Calculated properties

r²SCAN+rVV10//rev-vdW-DF2 gives H abstraction from CH3CH(CH3)OH* forming CH3C(CH3)OH* and H* on Rh(111) functionalized with 1.9 acac per nm² (1.57 nm² cell, acac: acetylacetonate) (remark: the same calculation in rev-vdW-DF2 missed its lab check on clean surfaces' barriers; the barrier may be too high, as the path starts above the reactants' lowest state; any barrier to entering the layer is left out; the slab's lower magnetic state isn't used) an apparent activation energy relative to the gas-phase reactant of -0.16 eV.

rev-vdW-DF2 predicts that the reaction Ru(C6H6)(chd)* → Ru(cyclo[CH2CHCHCHCHCH])(C6H6)* + H* on Ru(10-15) precovered with 1.2 chd per nm² (1.69 nm² cell, chd: 1,3-cyclohexadiene) (remark: this method missed its lab check on clean surfaces' barriers; DFT didn't follow the whole path) has an apparent activation energy relative to the gas-phase reactant of -2.91 eV.

r²SCAN+rVV10//rev-vdW-DF2 gives Zn(C2H5)2* decomposition into Zn(C2H5)* and C2H5* on the Ir(111) surface carrying 3.1 acac groups per nm² (1.61 nm² cell, acac: acetylacetonate) (remark: the same calculation in rev-vdW-DF2 missed its lab check on clean surfaces' barriers; the layer has a lower arrangement that the search missed; the layer rearranges into a higher form than its reference, and a lower one may exist; the search may have missed a lower arrangement of the layer; getting through the layer probably has a higher barrier) an apparent activation energy relative to the gas-phase reactant of -0.43 eV.

RPBE//rev-vdW-DF2 gives the surface step Hacac(a) → acac(a) + H(a) on a CoSi2(110) slab terminated by both Co and Si (Hacac: acetylacetone (enol), acac: acetylacetonate) an apparent activation energy relative to the gas-phase reactant of 0.70 eV.

rev-vdW-DF2 gives the reaction Cu(P(CH3)3)(Cp)* → Cu(P(CH3)3)* + (Cp)* on Al-terminated θ-CuAl2(001) precovered with 15.9 Al per nm² (1.83 nm² cell) (remark: this method missed its lab check on clean surfaces' barriers; the saddle has no imaginary mode on a rigid slab; the saddle is mainly another motion than the bond's breaking) an apparent activation energy relative to the gas-phase reactant of -1.77 eV and a transition-state destabilization relative to the clean surface, both energies referenced to the gas (positive = less stable) of -0.04 eV.

rev-vdW-DF2 gives the reaction Mo(CH2CHCH2)Cp(CO)2* → Mo(CH2CCH2)Cp(CO)2* + H* on Mo(321) precovered with 6.6 CO per nm² (1.67 nm² cell) (remark: this method missed its lab check on clean surfaces' barriers; the barrier may be far too high, as the path may not begin at the reactant's lowest pose; any barrier to entering the layer is left out) an apparent activation energy relative to the gas-phase reactant of -3.00 eV.

RPBE//rev-vdW-DF2 predicts that the reaction Ti(N(CH3)2)2Cl2* → Ti(N(CH3)2)2Cl* + Cl* on Si-terminated C54-TiSi2(111) precovered with 5.1 I per nm² (1.36 nm² cell) (remark: the barrier may be too high, as the path starts above the reactants' lowest state; the layer rearranges into a higher form than its reference, and a lower one may exist; any barrier to entering the layer is left out) has an apparent activation energy relative to the gas-phase reactant of 1.53 eV.

r²SCAN+rVV10//rev-vdW-DF2 gives the reaction Zn(C2H5)(acac)* → Zn(C2H5)* + acac* on Pt(111) (acac: acetylacetonate) (remark: the same calculation in rev-vdW-DF2 missed its lab check) an apparent activation energy relative to the gas-phase reactant of -2.33 eV.

r²SCAN+rVV10//rev-vdW-DF2 gives the reaction Ti(N(CH3)2)2Cl2* → Ti(N(CH3)2)Cl2* + N(CH3)2* on Al-terminated Al3Ti(110) precovered with 2.9 N(CH3)2 per nm² (1.4 nm² cell) (remark: the same calculation in rev-vdW-DF2 missed its lab check on clean surfaces' barriers; may include the slab's own magnetism; the layer rearranges into a higher form than its reference, and a lower one may exist) an apparent activation energy relative to the gas-phase reactant of 0.22 eV and a transition-state destabilization relative to the clean surface, both energies referenced to the gas (positive = less stable) of 1.83 eV.

RPBE//rev-vdW-DF2 predicts that the elementary step AlH(CH3)2* → AlH(CH3)* + CH3* on the Al/Ni termination of NiAl(110) in the presence of 22.4 preadsorbed Ni atoms/nm² (0.94 nm² cell) (remark: the surface itself rearranges) has an apparent activation energy relative to the gas-phase reactant of -1.69 eV and a transition-state destabilization relative to the clean surface, both energies referenced to the gas (positive = less stable) of -1.15 eV.

RPBE//rev-vdW-DF2 gives the reaction Si3H8* → SiH3SiH2SiH2* + H* on Ru/Si-terminated CsCl-type RuSi(110) precovered with 2.1 tmm per nm² (0.97 nm² cell, tmm: trimethylenemethane) an apparent activation energy relative to the gas-phase reactant of -0.27 eV and a transition-state destabilization relative to the clean surface, both energies referenced to the gas (positive = less stable) of 1.31 eV.

r²SCAN+rVV10//rev-vdW-DF2 gives the RhCl(CO)2* → Rh(CO)2* + Cl* step on RhSi(011) with Si termination, MnP prototype, axes b < a < c, and 12.6 H per nm² preadsorbed (1.58 nm² cell) (remark: the same calculation in rev-vdW-DF2 missed its lab check on clean surfaces' barriers; the layer rearranges into a higher form than its reference, and a lower one may exist) an apparent activation energy relative to the gas-phase reactant of -2.05 eV and a transition-state destabilization relative to the clean surface, both energies referenced to the gas (positive = less stable) of 1.56 eV.

rev-vdW-DF2 predicts that the reaction SiFI3* → SiI3* + F* on Ni/Si-terminated NiSi(010) (axes b < a < c) (remark: this method missed its lab check; it probably has a faster way to split; only an estimate, as no saddle converged; a reactant or product has no intact minimum) has an apparent activation energy relative to the gas-phase reactant of -1.13 eV.

r²SCAN+rVV10//rev-vdW-DF2 predicts that the decomposition of TaBr5* to TaBr4* + Br* over aluminum-terminated Al3Ta(110) with preadsorbed hydrogen (17.2 atoms/nm²) (1.4 nm² cell) (remark: the same calculation in rev-vdW-DF2 missed its lab check on clean surfaces' barriers; the saddle has no imaginary mode on a rigid slab; the surface itself rearranges; the layer rearranges into a higher form than its reference, and a lower one may exist; the search may have missed a lower arrangement of the layer; may include a further rebuilding of the surface; any barrier to entering the layer is left out; the saddle is mainly another motion than the bond's breaking) has an apparent activation energy relative to the gas-phase reactant of -1.33 eV.

RPBE//rev-vdW-DF2 predicts that the surface step SiH2I2* → SiH2I* + I* on the Ni termination of δ-Ni2Si(100) (cell axes b < a < c) covered beforehand with 2.9 CH2CHCH2 per nm² (1.05 nm² cell) (remark: the barrier may be too high, as the path starts above the reactants' lowest state; the saddle has no imaginary mode on a rigid slab; the layer rearranges into a higher form than its reference, and a lower one may exist; the barrier may be too low, as DFT didn't follow the whole path) has an apparent activation energy relative to the gas-phase reactant of 1.23 eV and a transition-state destabilization relative to the clean surface, both energies referenced to the gas (positive = less stable) of 2.31 eV.

r²SCAN+rVV10//rev-vdW-DF2 predicts that the surface reaction Si3H8* → SiH3SiH2SiH2* + H* on silicon-terminated tetragonal MoSi2(112) precovered with 1.8 C6H6/nm² (1.65 nm² cell) (remark: the same calculation in rev-vdW-DF2 missed its lab check on clean surfaces' barriers; any barrier to entering the layer is left out) has an apparent activation energy relative to the gas-phase reactant of 0.12 eV.